Calculated properties

At the LDA level, rhombohedral La-Pt-Au compound LaPt₃Au₂ (space group R3m, no. 160) shows a volume of 18 Å³/atom.

According to r2SCAN, TaMnGa4Al2 (space group P-4m2) has a volume of 15 Å³/atom.